single Ag adatom at a square-microfacet (A-type) step on the Pt(111) surface; RPBE (remark: the same calculation in r2SCAN+rVV10 missed its lab check on metal adatoms); E_ads at the step foot (vs. free atom, negative = bound): -2.504 eV
4H-SiC (P63mc, #186), pair made of Al replacing Si and C on the Si site, 4H polytype, charge 0, spin 1/2, on the quasi-cubic site of Si and the quasi-cubic site of Si, about C1 symmetry, nucleus: Al with 4 C at 1.95 to 2.16 Å, part of the defect, 2.16 Å from the atom with the most spin; r2SCAN on HSE06 geometries (remark: the isotropic part lacks core polarization); ²⁷Al isotropic hyperfine coupling constant: -27.8 MHz; ²⁷Al dipolar hyperfine coupling b (A∥ = a_iso + 2b): 8.69 MHz
(101)-oriented alpha-cristobalite SiO2 with 4.9 Q3 Si-OH surface sites per nm², band of the bend of CH bonded to two C and Ru (mixed with the C-C stretch of CH bonded to two C and Ru; the 4th highest in wavenumber of 5 such; 2 modes per cell) at the reacting site before the step O-Ru(C5H5)* + HCOOH → O-Ru(O2CH)* + CpH (earlier: RuCp2 binds at O-H and loses Cp as CpH), 1.6 nm² cell; DFT (PBEsol) (remark: not checked against measurements; rough, from few k-points); per-cell infrared absorption intensity summed over x and y in the surface plane: 18 km/mol
the reaction SiH2Cl2* → SiHCl2* + H* on Si-terminated MnP-type RhSi(011) (axes b < a < c) precovered with 4.4 PF3 per nm², 1.58 nm² cell; optB88-vdW//rev-vdW-DF2 (remark: not checked against measurements); reaction energy for separately adsorbed reactants and products: 0.03 eV
amorphous Ga-Zn mixed oxide with a molar Ga-to-Zn ratio of 1:5, O atom (neighbours Ga at 1.89 Å (which has 4 O), Zn at 1.97 Å (3 O), Zn at 2.06 Å (4 O), Zn at 2.28 Å (5 O); 2.22 Å from the defect) at an O vacancy (charge +2; the missing O was bonded to 4 Zn; nearest metals Zn at 2.1 Å, Zn at 2.4 Å, Zn at 2.6 Å, Zn at 3.0 Å and Ga at 3.2 Å); r2SCAN with a full core hole (remark: such values missed their lab check; a learned potential made the glass; includes a lasting rearrangement of the glass); chemical shift of the O K absorption edge onset vs. the same atom with the defect absent: -0.16 eV; O K-edge XAS centroid shift vs. the same atom in the defect-free structure: -0.26 eV
hydroxylated (001) surface of monoclinic HfO2 with 7.6 bridging OH groups per nm², C atom (in C9H17N2Zr; bonded to 3 H and N; one of 3 alike) of the adsorbed product of the step O-H* + ZrCp(NMe2)3 → O-Zr(C5H5)(NMe2)2* + HNMe2, coverage 0.95 per nm²; r2SCAN+rVV10 (remark: the product may have lower forms); internuclear distance of the carbon-hydrogen bond: 1.09 Å; internuclear distance of the carbon-nitrogen bond: 1.48 Å; height z (z = 0 at the top heavy atom of the adsorbate-free surface): 2.1 Å
O3 on the α-Al2O3(0001) facet, hydroxylated with 5.1 terminal and 5.1 bridging OH per nm², coverage 0.73 per nm², intact; r2SCAN+rVV10 (remark: a bond of the surface opens); substrate deformation energy E_def,sub: 1.07 eV; adsorbate strain energy (distortion/interaction analysis): 0.20 eV; interaction energy of adsorbate and substrate frozen in their adsorbed geometries: -1.76 eV; ΔEc,nl on adsorption (nonlocal dispersion term): -0.25 eV; change in vibrational zero-point energy (ZPE) due to adsorption: 0.07 eV; harmonic wavenumber of the highest-frequency adsorbate mode: 1313 1/cm
TiSi (Pnma, #62), Li replacing Si; RPBE on r2SCAN geometries (remark: not checked against measurements); solution energy of Li relative to bulk Li and bulk Si: 1.98 eV
Ir (Fm-3m, #225), foreign Ru atom on the (111) crystal face, unreconstructed, with the B step (close-packed, with a triangular microfacet), on the vicinal (332) surface with terraces 12.5 Å wide, one Ru per 8.1 Å of step, with Ru in place of a top-layer Ir atom in the terrace's middle; DFT (PBEsol); height relative to the unrelaxed terrace: -0.10 Å; shortest Ru-Ir interatomic distance: 2.63 Å
diamond cubic Si (Fd-3m, #227), pair made of B on a lattice site and S on a lattice site, net spin 0 μB at charge +1 and 1 μB at charge 0; DFT (r2SCAN) (remark: such values missed their lab check); E_rel (q = +1, from the q = 0 geometry): 0.03 eV; SHR in charge state +1, from the geometry of charge state 0: 1.0; effective vibrational quantum ħΩ at charge +1 along the generalized coordinate Q between charge states +1 and 0: 32 meV; E_rel (q = 0, from the q = +1 geometry): 0.03 eV; SHR in charge state 0, from the geometry of charge state +1: 0.99; effective vibrational quantum ħΩ at charge 0 along the generalized coordinate Q between charge states +1 and 0: 31 meV
free-standing monolayer h-BN with a Stone-Wales defect and one adsorbed Y atom, where it lands from below; r2SCAN+rVV10 (remark: the atom heals the defect); Bader partial charge of yttrium: 1.05 e; m_Hirshfeld(Y): 0.86 μB; net spin moment: 1 μB; nearest-neighbour Y–N distance: 2.39 Å; nearest-neighbour Y–B distance: 2.40 Å
Ni (Fm-3m), (223) surface, unreconstructed, vicinal to (111); DFT (PBEsol) (remark: not checked against measurements); γ_surf: 2.54 J m⁻² [measured: Ni (Fm-3m): mean surface energy = 2.28 J/m² (crystal-vapor)]
reactant complex of the gas-phase protolysis Cu(iPr-amd) + (CH3)2NNH2 → Cu(CH3N(CH3)NH) + HiPr-amd, singlet; HiPr-amd: N,N'-diisopropylacetamidine, iPr-amd: N,N'-diisopropylacetamidinate; ωB97X-D3(BJ); Cu-N bond length (bond that breaks during the reaction): 1.88 Å; Cu-N Mayer bond order (bond broken by the reaction): 0.79; H-N bond length (bond that breaks during the reaction): 1.02 Å; H-N Mayer bond order (bond broken by the reaction): 0.97; copper–nitrogen distance for the bond that the reaction forms: 1.97 Å; copper-nitrogen bond order from Mayer analysis for the bond that the reaction forms: 0.49
Si-Ge bond breaking by HF(aq) in SiGe modeled as a SiH(GeH3)F-GeH3 cluster, 3 further explicit waters, etchant at 1 mol/L, associative path; ωB97M-V/SMD//B3LYP-D4 (remark: this method missed its lab check; the change with temperature is unreliable; ωB97M-V's barriers for Ge and SiGe are far above those from measured etch rates); log₁₀(k_TST/s⁻¹) per bond (80 °C, [etchant] = 1 M): 0.7
AlSb (F-43m, #216), in tension along [111], other stresses relaxed; DFT (r2SCAN); ε_trans (⊥ load, ⊥ [1-10]) at ε_axial = +1%: -0.2 %; ε_trans (⊥ load, ⊥ [1-10]) at ε_axial = +2.5%: -0.5 %; ε_trans (⊥ load, ⊥ [1-10]) at ε_axial = +5%: -0.9 %; ε_trans (⊥ load, ⊥ [1-10]) at ε_axial = +7.5%: -1.2 %; ε_trans (⊥ load, ⊥ [1-10]) at ε_axial = +10%: -1.5 %; ε_trans (⊥ load, ⊥ [1-10]) at ε_axial = +12.5%: -1.7 %
gaseous GeH(OMe), name: hydrido(methoxo)germanium; binary-encounter-Bethe (BEB) theory on G0W0 levels//ωB97X-D3(BJ) (remark: not checked against measurements); total electron impact ionisation cross-section at 70 eV: 8.96 Å²; total electron impact ionisation cross-section at 100 eV: 8.60 Å²; total electron impact ionisation cross-section at 200 eV: 6.72 Å²; total electron impact ionisation cross-section at 500 eV: 3.90 Å²; total electron impact ionisation cross-section at 1000 eV: 2.35 Å²
Si-N bond breaking by H2O (aqueous, Si3N4 cluster model Si(NH2)3-NH2), 4 further explicit waters, in pure water, associative path; ωB97M-V/SMD//B3LYP-D4 (remark: this method missed its lab check; the change with temperature is unreliable; ωB97M-V's Si-N barriers are far below those from measured etch rates); ΔG‡(80 °C, largest rise from reactants or any earlier minimum): 85.8 kJ/mol; log10 of the Eyring rate constant per bond (s⁻¹) in pure water at 80 °C: 0.2; ΔG‡(160 °C, largest rise from reactants or any earlier minimum): 100.6 kJ/mol; log10 of the Eyring rate constant per bond (s⁻¹) in pure water at 160 °C: 0.8
reaction Ni(Me-amd)2(g) + 3 Al(CH3)3(g) → NiAl(s) + 2 Al(Me-amd)(CH3)2(g) + 5 CH3(g), Me-amd: N,N'-dimethylacetamidinate; ωB97M-V with measured sublimation enthalpies and rev-vdW-DF2's formation energy of the solid (remark: this method missed its lab check); 298 K reaction enthalpy: 3.16 eV
amorphous Ga2O3, O atom (bonded to 3 Ga; 2.43 Å from the defect) at an O vacancy with one H 2.6 Å away (charge -1; as H on metal; the missing O was bonded to 4 Ga; the metals nearest to the vacant site are Ga at 1.5 Å, Ga at 1.8 Å, Ga at 2.3 Å, Ga at 2.3 Å and Ga at 3.3 Å); DFT (r2SCAN) (remark: such values missed their lab check; a learned potential made the glass; metals trap two of the electrons); ¹⁷O QCC (C_Q): 4.41 MHz; quadrupolar asymmetry: 0.60
AlN(0001) surface with 3/4 of the topmost Al atoms terminated by OH and the remaining 1/4 by H2O, surface O atom (bonded to 2 H and Al; donating an H bond to Cl, donating an H bond to O; level with the adsorbate-free surface's top heavy atom) beside intact adsorbed BCl3, coverage 1.00 per nm²; r2SCAN on r2SCAN+rVV10 geometries (remark: the slab has an unscreened polarization field; the surface is metastable, as it has a lower form; a bond of the surface opens); ground-state q_Bader(O): -1.46 e; Bader charge of O with the core hole (hole charge included): -0.88 e
amorphous In-Ga mixed oxide with a molar In-to-Ga ratio of 1:2, O atom (bonded to 1 In and 3 Ga; 2.52 Å from the defect) at an O vacancy holding one H (charge +1; as H on metal; the missing O was bonded to 1 In and 2 Ga; nearest metals Ga at 1.9 Å, In at 2.3 Å, Ga at 2.5 Å, Ga at 2.8 Å and Ga at 3.5 Å); LAK on r2SCAN geometries (remark: such values missed their lab check; a learned potential made the glass); ¹⁷O QCC (C_Q): 1.84 MHz
a-Al2O3/a-SiO2 stack, Si atom (bonded to 3 O at 1.62 to 1.63 Å and 1 Si at 2.44 Å; 1.2 Å from the defect's centre; 5.6 Å into the amorphous SiO2 from the interface) at an O vacancy (charge 0; 4.8 Å into the amorphous SiO2 from the interface) in a stack; HSE06 ΔSCF (remark: atoms' shifts narrowly missed their lab check; one small model of the interface; the frozen core made Si's shifts 12% too large in test molecules); Si 2p core-level shift relative to the same atom in the defect-free structure: -0.55 eV
gaseous OsMe, name: methylosmium; G0W0@ωB97X-D3(BJ)//ωB97X-D3(BJ) (remark: not checked against measurements); IE of occupied level 7, numbered from the top with degenerate levels merged: 11.3 eV; IE of occupied level 8, numbered from the top with degenerate levels merged: 11.9 eV; IE of occupied level 9, numbered from the top with degenerate levels merged: 14.3 eV; IE of occupied level 10, numbered from the top with degenerate levels merged: 14.6 eV; IE of occupied level 11, numbered from the top with degenerate levels merged: 22.2 eV
gaseous Ir(Me-amd)2, name: bis(N,N'-dimethylacetamidinato)iridium; G0W0@ωB97X-D3(BJ)//ωB97X-D3(BJ) (remark: not checked against measurements); IE of occupied level 19, numbered from the top with degenerate levels merged: 13.6 eV; IE of occupied level 20, numbered from the top with degenerate levels merged: 13.8 eV; IE of occupied level 21, numbered from the top with degenerate levels merged: 14.3 eV; IE of occupied level 22, numbered from the top with degenerate levels merged: 14.5 eV; IE of occupied level 23, numbered from the top with degenerate levels merged: 15.2 eV; IE of occupied level 24, numbered from the top with degenerate levels merged: 15.8 eV
substitutional S replacing the dangling-bond N of the Ga3 back-bonded site near a Si3N4–polar GaN interface, 1.1 Å into the GaN from interface 2, the N face, (000-1), of GaN against Si3N4; hybrid DFT (HSE06) (remark: one site in one model); total spin moment in charge state 0: 0.00 μB; nearest-neighbor distance of the S atom, to Ga, charge state 0: 2.246 Å; partial charge of the sulfur atom from intrinsic atomic orbitals, charge state 0: -0.21 e
monoclinic ZrO2 (P21/c), Si on Zr's site next to Ti on Zr's site, charge +1, spin 1/2, about C1 symmetry, nucleus: O with 3 Zr at 2.03 to 2.21 Å, 2.79 Å from the atom with the most spin; DD-PBE0 on HSE06 geometries (remark: a lower, rearranged state exists); isotropic hyperfine parameter a for ¹⁷O: -4.19 MHz; axial component of the ¹⁷O hyperfine tensor, (A∥ − A_iso)/2: -4.33 MHz; ¹⁷O NQCC: -0.53 MHz; Voronoi spin population of the atom: 0.025 electrons
polar o-ZrO2 with 3.12% of the cations replaced by Be and 1.56% of the O sites left vacant as compensation, (111) film at 0% biaxial strain, one quasi-random Zr31BeO63 cell, uniform polarization reversal with the polar and spacer layers swapping roles; DFT (PBEsol) (remark: not checked against measurements); transition-state energy for polarization switching, relative to the initial polar state: 24.0 meV per formula unit; energy offset of the reversed-polarization state from the starting state, without dopant migration: -6.3 meV per formula unit; spontaneous polarisation along c, taken as half the switched charge: 47.3 μC cm⁻²
edge-site SiF2-Si bond of a Si10 cluster model of H-terminated Si(100), oxidized in water by a H2O2 + HF mixture, 3 further explicit waters, etchant at 1 mol/L, its parts already together, multistep oxidation; ωB97M-V/SMD//B3LYP-D4 (remark: this method missed its lab check; the change with temperature is unreliable); ΔG‡(80 °C, largest rise from reactants or any earlier minimum): 69.9 kJ/mol; base-10 logarithm of the per-bond Eyring rate in s⁻¹ at 80 °C and a pre-associated etchant concentration of 1 mol L⁻¹: 2.5
β-Si3N4(0001) (NH2: 6.0/nm², NH: 6.0/nm²), reaction Al-N-H* + BCl3 → Al-N-BCl2* + HCl (next cycle's ligand exchange; following N-H* + AlMe3 → N-AlMe2* + CH4 and then N-AlMe2* + NH3 → N-AlMe(NH2)* + CH4 and then N-AlMe(NH2)* + NH3 → N-Al(NH2)2* + CH4; the grafted Al is bonded to one N and two NH2 of the surface), 1.50 nm² cell; r2SCAN+rVV10; highest occupied level of the slab relative to the vacuum level before the reaction: -4.43 eV; slab LUMO energy relative to vacuum before the reaction step: -0.80 eV; Δμ⊥ per cell (TS minus unreacted surface, positive toward vacuum): -1.54 e Å
nitrogen substituting for oxygen in amorphous indium gallium zinc oxide (In:Ga:Zn = 3:1:1), mean over sites; DFT (r2SCAN) (remark: a learned potential made the glass; not checked against measurements, and a related check on crystals missed; a single hole may be bound too weakly); effective two-electron correlation energy (U_eff): 0.19 eV
rock salt MgO, Rh replacing Mg, net spin 1 μB at charge 0 and 2 μB at charge -1; hybrid DFT (HSE06) (remark: such values missed their lab check); E_rel (q = 0, from the q = -1 geometry): 1.52 eV; SHR in charge state 0, from the geometry of charge state -1: 22; effective vibrational quantum ħΩ at charge 0 along the generalized coordinate Q between charge states 0 and -1: 63 meV; E_rel (q = -1, from the q = 0 geometry): 1.64 eV; SHR in charge state -1, from the geometry of charge state 0: 24; effective vibrational quantum ħΩ at charge -1 along the generalized coordinate Q between charge states 0 and -1: 63 meV
Ca adatom on suspended single-layer 1H-MoS2 with a single Nb_Mo substitution; r2SCAN+rVV10 (remark: not checked against measurements); through-plane migration barrier across the sheet from the landing site: 7.91 eV